BAs (space group F-43m, cubic), uniaxial tension along [111] superimposed on a constant hydrostatic pressure of 4 GPa, other stress components relaxed, stress and strain relative to the hydrostatic state / r2SCAN meta-GGA / d(B–As) of the most stretched bond at tensile strain ε = 0% 2.054 Å / d(B–As) of the most stretched bond at tensile strain ε = 1% 2.069 Å / d(B–As) of the most stretched bond at tensile strain ε = 2.5% 2.094 Å / d(B–As) of the most stretched bond at tensile strain ε = 5% 2.138 Å / d(B–As) of the most stretched bond at tensile strain ε = 7.5% 2.188 Å / d(B–As) of the most stretched bond at tensile strain ε = 10% 2.245 Å